Simulation summary

| Crystal | Symmetry | Method | Bulk modulus [GPa] |
|---|---|---|---|
| triclinic HgSrB2O5 | P-1 | r2SCAN meta-GGA | 55 |
| tetragonal ZrCdTl2Se4 | I-42m | r²SCAN+rVV10 | 31 |
| tetragonal ZnY5Sb4 | I4/m | r2SCAN meta-GGA | 59 |
| trigonal Cu2RbSbSe4 | P3121 | r2SCAN meta-GGA | 38 |